When a neutral Hg vacancy (site 2 of 3) in Cd2Hg3ZnSe6 [P3m1] (36-atom cell) is calculated with DFT (r2SCAN) (remark: doubtful: the moment doesn't fit the electron count, so bands are partly filled on this k-mesh), the net magnetic moment of the simulation cell (spin only) is 0.792 μ_B and the largest single-site spin moment (m_max) is 0.098 μ_B. When the (001) surface of CoRh₈ [#139] (3.7-Å-thick slab) is calculated with HISS (remark: not the ground state), the net magnetization is 1.59 μB per atom. When Ge₂PtSe₂Te₂ [#12] is calculated with HSE06+D3, the cell parameter a is 11.32 Å, the unit cell dimension b is 3.803 Å, the lattice parameter c is 9.248 Å, the density is 6.972 g/cm3, the mean NN distance is 2.507 Å and the lattice parameter β (conventional cell) is 115.6 °. When CaClInO₂ [#12] is calculated with hybrid DFT (HSE06), the computed largest eigenvalue gap in the neighborhood of the Fermi level is 4.367 eV and the computed electronic gap between occupied and empty levels is 4.367 eV. When a neutral H interstitial in Pb2Bi2S3Po2 [P-3m1] (36-atom cell, from the pure elements) is calculated with hybrid DFT (HSE06) (remark: doubtful: it includes the strain energy of another functional's geometry), the defect formation enthalpy ΔH_f is 2.11 eV. When the (010) surface of AlNaSe₂ [#15] (13.2-Å-thick slab) is calculated with HSEsol, the E_vac − E_VBM is 6.60 eV. When ordered MoS₁.₅Te₀.₅ [#26] is calculated with TASK, the hole effective mass (harmonic mean over directions) is 0.938 m0. When a substitutional Hg impurity at the In site in AuIn [#194] (1 in every 16 substituted) is calculated with DFT-PBEsol, the N(E) within ~0.4 eV of E_F is 0.417 states/eV per atom. We ran DFT-PBEsol on a substitutional As impurity at the Se site in Na₂RbSe₄Ta [#121] (1 in every 16 substituted) and found that its net magnetic moment of the simulation cell (spin only) is 1 μ_B and its largest single-site spin moment (m_max) is 0.313 μ_B. When the (111) surface of Br₆Fr₂Pd [#225] (18.6-Å-thick slab) is calculated with BEEF-vdW, the electron affinity (EA) is 5.27 eV. We ran DFT (LDA) on the (110) surface of Ru₃Ta₂ [#139] (4.5-Å-thick slab) (remark: doubtful: it includes the strain energy of another functional's geometry) and found that its E_surf is 2.70 J/m2. When the (100) surface of BaSr8Ca4 [I4/m] (7.4 Å film) is calculated with SOGGA (remark: doubtful: it includes the strain energy of another functional's geometry), the E_surf is 0.48 J/m2. When the (001) surface of AsMgPd₂ [#62] (5.6-Å-thick slab) is calculated with DFT (r2SCAN), the E_surf is 1.03 J/m2. We ran hybrid DFT (HSE06) on the (101̄0) surface of HfInIr [#189] (22.1-Å-thick slab) and found that its N(E) within ~0.2 eV of E_F is 0.178 states/eV per atom. We ran rev-vdW-DF2 on selenium dioxide [#26] (remark: doubtful: it relaxed to a cell whose proportions differ from the given one's by over 8%) and found that its 50th-percentile optical transition energy is 6.246 eV. When Zr substituting for Ta (next to 4 Ta and 4 W) in Ta4W3 [R-3m] (1 in 16) is calculated with TM (remark: doubtful: it includes the strain energy of another functional's geometry), the ΔE_sub is 0.75 eV. We ran hybrid DFT (HSE06) on a substitutional Pd impurity at the Ir site (14-fold site) in Ir₄Zr₃ [#148] (1 in every 16 substituted) and found that its N(E) within ~0.4 eV of E_F is 0.430 states/eV per atom. We ran rev-vdW-DF2 on the (100) surface of Pb₄SSe₄Sn [#12] (12.3-Å-thick slab) and found that its E_vac − E_VBM is 4.88 eV. When the (11-20) surface of CdHgO2 [R-3m] (7.0 Å film) is calculated with hybrid DFT (HSE06), the electron affinity (EA) is 3.94 eV. We ran rev-vdW-DF2 on a neutral native S interstitial in Pb₄S₅Sn [#12] (30-atom cell, μ_i = μ_i(pure element)) (remark: doubtful: it includes the strain energy of another functional's geometry) and found that its defect formation enthalpy ΔH_f is 1.86 eV. When a substitutional Si impurity at the Al site (next to 2 Al, 4 B and 8 Fe) in Al₃B₂Fe₄ [#123] (1 in every 12 substituted) is calculated with PET-OMat-S (machine-learned potential), the ΔE_sub is 0.16 eV. We ran DFT (LDA) on the (11-20) surface of wurtzite AlP [P63mc] (3.9 Å film) (remark: doubtful: it includes the strain energy of another functional's geometry) and found that its E_surf is 0.86 J/m2. We ran DFT (r2SCAN) on Ge substituting for P (site 1 of 2) in Ga3PAsSb [P3m1] (1 in 8) and found that its cell parameter a is 4.060 Å, its lattice parameter c is 20.09 Å, its mean dopant–neighbour distance over the 4 closest atoms is 2.425 Å and its ΔV_atom/V_atom is 0.206 %. We ran MACE-MPA-0+D3(BJ) (machine-learned potential) on a substitutional In impurity at the Zn site (next to 1 Se and 3 Te) in HgSeTe₃Zn₃ [#38] (1 in every 12 substituted) and found that its ΔE_sub is 0.51 eV. We ran GLLB-SC on Cl₆GeScTl [#149] and found that its computed bandgap energy is 5.07 eV. When the (110) surface of Nb5Mo4Ru [P4/mmm] (9.0 Å film) is calculated with DFT (r2SCAN), the E_surf is 2.69 J/m2. We ran DFT (r2SCAN) on a substitutional Zn impurity at the Ga site in GaIr₂Y₅ [#69] (1 in every 4 substituted) and found that its N(E) within ~0.4 eV of E_F is 0.864 states/eV per atom. When a neutral H vacancy in H2Ti6O13 [C2/m] (42-atom cell) is calculated with r2SCAN+D3(BJ), the computed largest eigenvalue gap in the neighborhood of the Fermi level is 2.499 eV and the computed electronic gap between occupied and empty levels is 0.932 eV. When InSe₂Y [#166] is calculated with DFT-PBEsol, the mean atomic volume is 27.2 Å³ per atom. When a neutral P-on-As antisite (site 4 of 4) in InGa6P3As4 [P1] (28-atom cell, from the pure elements) is calculated with PET-MAD-S 1.6 (machine-learned potential), the defect formation enthalpy ΔH_f is -0.12 eV. We ran DFT-PBEsol on the (100) surface of BeZnS2 [Pna21] (15.5 Å film) and found that its E_vac − E_VBM is 6.20 eV. When the neutral Sc vacancy in F₆LiScTl₂ [#225] (simulation box of 40 atoms) is calculated with HISS, the computed largest eigenvalue gap in the neighborhood of the Fermi level is 2.364 eV, the computed electronic gap between occupied and empty levels is 1.906 eV, the net magnetic moment of the simulation cell (spin only) is 1 μ_B and the largest single-site spin moment (m_max) is 0.283 μ_B.